Bi₅Sb₃S₆Se₆, 2D form by LDA (remark: doubtful) => electron affinity 5.0 eV
LiFeAs (lithium iron arsenide) [P4/nmm, #129], (100) surface, 5.7 Å thick film by MACE-MPA-0 (machine-learned potential) => surface energy 1.1 J/m2
WSiC₂ [P3m1, #156] by AM05 => density of states within about 0.4 eV of the Fermi level 0.350 states/eV per atom
In₂TeS₂ [Imm2, #44] by PBE => volume 31 Å³/atom
Hf₃S₂Se₃Te [P3m1, #156] by PBE+D3(BJ) (remark: doubtful) => density of states within about 0.4 eV of the Fermi level 0.147 states/eV per atom
CaN2 [I4/mmm], (100) surface, 7.1 Å film by PBEsol => mean distance to the nearest neighbour 1.613 Å, distance between the film's outermost nuclei 5.491 Å, shortest distance between two atoms 1.204 Å
GeSi2C2Sn [Cm], (010) surface, 6.9 Å film by PBEsol => electron affinity 4.6 eV
Cu2Sb [P4/nmm], (001) surface, 6.2 Å film by PET-OMat-S (machine-learned potential) => surface energy 0.6 J/m2